Calculated properties

We ran r²SCAN on a (111) slab of PaOs3B in No. 221 and found that its workfunction is 4.74 eV.

We ran r²SCAN on a (110) slab of rutile NbO2 in No. 136 and found that its workfunction is 3.85 eV.

We ran r²SCAN on a (110) slab of Ta2Mo2C3 in No. 129 and found that its workfunction is 3.99 eV.

When a (321) slab of Ca4MgPdSi2 in No. 140 is calculated with r²SCAN, the workfunction is 3.17 eV.

We ran r²SCAN on a (20-1) slab of ordered Sn0.5Ge0.5 in No. 11 and found that its workfunction is 4.52 eV.

We ran r²SCAN on a (10-10) slab of NiAs-type IrSn in No. 194 and found that its workfunction is 4.50 eV.

We ran r²SCAN on a (101) slab of LiSi2B in No. 137 and found that its workfunction is 3.81 eV.

We ran r²SCAN on a (11-23) slab of Nb2VMn3 in No. 166 and found that its workfunction is 4.16 eV.

When a (101) slab of Co2Rh in No. 62 is calculated with PBEsol, the workfunction is 5.06 eV.

We ran r²SCAN on the (40-3) surface of Ti2BC in C2/m and found that its workfunction is 4.02 eV.

We ran r²SCAN on a (211) slab of A15 Nb3Si in No. 223 and found that its workfunction is 3.78 eV.

When a (11-20) slab of Mn4Rh3Pt in No. 166 is calculated with r²SCAN, the workfunction is 4.56 eV.